We ran PBEsol+SOC on LaFeO3 (space group Imma) and found that its calculated minimum direct band gap is 0.368 eV.
We ran TASK on Fe2 Ni1 Pt1 Sn4 V4 (space group I-4) and found that its calculated minimum direct band gap is 0.805 eV.